Computed values

crystal; case; method; remark; result
clean Ir(111); "O atom (in CO; bonded to C) of reacted Co(CO)3(NO) (split into C2CoNO3 (on Ir) and CO (on Ir)), surface coverage 0.98 nm⁻²"; PBEsol ΔSCF on r2SCAN+rVV10 geometries; "its lab check passed, but had no case like this; other products may be lower"; O 1s BE (vs. EF, one-point calibration to experiment) 532.12 eV
formation of Ni(C2H5)I(PF3)3 from Ni(PF3)3 and CH3CH2I by gas-phase oxidative addition; -; ωB97X-D3(BJ); the path may end in a higher isomer of the product; net atomic charge of Ni in the product from Hirshfeld population analysis -0.15 e
baddeleyite (ZrO2); (N_O–Hf_Zr) defect complex, charge +2, spin 1/2, on the O site with 3 Zr at a mean 2.09 Å, about C1 symmetry, nucleus: Zr with 7 O at 2.03 to 2.29 Å, 3.12 Å from the atom with the most spin; HSE06 hybrid DFT; -; "CQ(⁹¹Zr) -34.7 MHz; asymmetry parameter η 0.72; Voronoi atomic spin population ρ 0.011 electrons; s-projected spin magnetization within the atom's PAW sphere 0.003 electrons; integrated p spin density inside the atomic PAW sphere 0.001 electrons; d-orbital spin population in the atom's PAW sphere 0.006 electrons"
α-cristobalite SiO2(101) slab bearing 4.9 single silanols (≡Si-OH) per square nanometer of surface; "band of the bend of OH bonded to Si (mixed with the Si-O stretch of OH bonded to Si; motion of the slab's own bonds; the 3rd highest in wavenumber of 3 such; 2 modes per cell) at the reacting site before the step Hf-O-H* + TiCl4 → Hf-O-TiCl3* + HCl (earlier: HfCl4 binds at O-H and loses Cl as HCl, then H2O replaces the grafted group's Cl with OH, releasing HCl (three times)), A_cell = 1.6 nm²"; DFT (PBEsol); "not checked against measurements; rough, from few k-points"; IR intensity per cell summed over both in-plane directions 250 km/mol